According to DFT (PBEsol), randomly placed Al atoms on Ta sites in elemental tantalum (Im-3m) (12.0 per 100 lattice sites) has a typical distance from Al to the nearest Al of 3.19 Å, a typical distance from Al to the nearest Ta of 2.79 Å and a typical distance from Ta to the nearest Ta of 2.79 Å.
At the DFT (PBEsol) level, randomly placed Al vacancies in Ni5Al3 (Cmmm) (6.2 per 100 lattice sites, or 17% of the Al sites) shows a typical distance from Al to the nearest Al of 2.75 Å, a typical distance from Al to the nearest Ni of 2.39 Å and a typical distance from Ni to the nearest Ni of 2.44 Å.
According to DFT (PBEsol), randomly placed Mo atoms on Al sites in Mo3Al (Pm-3n) (12.0 per 100 lattice sites, or 48% of the Al sites) has a typical distance from Al to the nearest Al of 4.26 Å, a typical distance from Al to the nearest Mo of 2.74 Å and a typical distance from Mo to the nearest Mo of 2.47 Å.
According to DFT (PBEsol), randomly placed Al atoms on Ti sites in titanium(III) nitride (Fm-3m) (2.9 per 100 lattice sites, or 6% of the Ti sites) has a typical distance from Al to the nearest Al of 4.45 Å, a typical distance from Al to the nearest Ti of 2.97 Å, a typical distance from Al to the nearest N of 2.03 Å, a typical distance from Ti to the nearest Ti of 2.95 Å, a typical distance from Ti to the nearest N of 2.09 Å and a typical distance from N to the nearest N of 2.96 Å.
At the DFT (PBEsol) level, randomly placed Al atoms on Zr sites in zirconium(III) nitride (Fm-3m) (2.9 per 100 lattice sites, or 6% of the Zr sites) shows a typical distance from Al to the nearest Al of 4.85 Å, a typical distance from Al to the nearest Zr of 3.17 Å, a typical distance from Al to the nearest N of 2.11 Å, a typical distance from Zr to the nearest Zr of 3.19 Å, a typical distance from Zr to the nearest N of 2.26 Å and a typical distance from N to the nearest N of 3.19 Å.